DFT results

With r2SCAN, we obtain for CaLaNi2Si4 in Amm2 a modulus of rigidity of 64.9 GPa, an elastic modulus (E) of 162 GPa, a negative ratio of transverse to axial strain of 0.25, a mass density of 4.88 g cm⁻³, a hydrostatic bulk modulus of 106 GPa and a universal anisotropy index A^U of 0.24. Calculations on Au4MgPd4 in I4/mmm with r2SCAN yield an E_form of -0.30 eV per atom. Calculations on Cl6Cu2MnNa in C2/c with r2SCAN+U yield a local magnetic moment on Cu of -0.32 μB and a local magnetic moment on Mn of 4.39 μB. Calculations on CrGa2Pt4Sc in P4/mmm with r2SCAN yield a normalized volume derivative of the magnetic moment, (V/M)(dM/dV) of 0.57 and a hydrostatic bulk modulus of 185 GPa. With r2SCAN+rVV10, we obtain for recoil-free γ-ray resonance absorption by tin-119 in Bi2S4Sn in R-3m a δIS (Sn, rel. to CaSnO3 or SnO2) of 3.86 mm/s, a nuclear quadrupole splitting of Sn of 0.02 mm/s, an electric field gradient (EFG) Vzz at tin nuclei of -0.20 ×10²¹ V/m² and a ηQ(Sn) of 0.00. With r2SCAN, we obtain for Cu2In2Sr in C2/m a theoretical Eg of 0.00 eV. Calculations on Br6Na2Pa in P-31c with r2SCAN+rVV10 yield a minimum Pa–Br interatomic distance of 2.81 Å and a minimum Na–Br interatomic distance of 2.94 Å. With r2SCAN, we obtain for CeGdO2S in P3m1 an electron occupation of the 5d subshell per cerium atom of 1.3, a normalized first moment of the occupied Ce 5d projected density of states about the VBM of -5.04 eV, an electron occupation of the 4f subshell per cerium atom of 1.2, a normalized first moment of the occupied Ce 4f projected density of states about the VBM of -0.59 eV, an electron occupation of the 5d subshell per gadolinium atom of 1.3 and a normalized first moment of the occupied Gd 5d projected density of states about the VBM of -4.92 eV.